Simulation summary

According to EAM (force field), Pt$_3$Ag$_5$ [P4/mmm] has a volume of 16 Å³ per atom.

According to LDA, In$_2$ZrCl$_6$ [P-31m] (at 3 GPa) has a volume of 25 Å³ per atom.